compound & space group & case & theory & thermopower at 300 K for a doping level of 1e+18 cm⁻³ [μV K⁻¹] & thermopower at 300 K for a doping level of 1e+19 cm⁻³ [μV K⁻¹] & thermopower at 300 K for a doping level of 1e+20 cm⁻³ [μV K⁻¹] & thermopower at 300 K for a doping level of 1e+21 cm⁻³ [μV K⁻¹] \\
\hline
ZnBeS2 & No. 33 & conduction electrons & r²SCAN + spin-orbit coupling & -588 & -392 & -209 & -71 \\